amorphous-phase InGaZnO4, O atom (bonded to 1 In, 1 Ga and 1 Zn; 3.98 Å from the defect) at an O vacancy holding one H (charge -1; as H on metal; the missing O was bonded to 2 In, 1 Ga and 1 Zn; nearest metals Zn at 1.6 Å, Ga at 2.2 Å, In at 2.4 Å, Ga at 3.1 Å and In at 3.3 Å) by r2SCAN (remark: not checked against measurements; a learned potential made the glass; metals trap two of the electrons, and in HSE06 such forms are almost never as stable as charge +1; without the cell's charged background, about 0.2 eV higher per unit of positive charge; with the core hole its sign may differ) -> initial-state chemical shift of the O 1s binding energy from its mean in the defect-free film -0.57 eV, initial-state contribution to the O 1s binding energy shift, referenced to the same atom with no defect present 0.01 eV